Calculated properties

SrSnO3 in Imma, +1.5% biaxial strain in the (001) plane by TPSS → computed band-gap energy 1.60 eV [experiment: unstrained SrSnO3 (perovskite, Pnma): optical gap = 4.06 eV]
BeCd₂MgS₄ in No. 156 by GGA-PBEsol → CBM effective mass 0.21 m0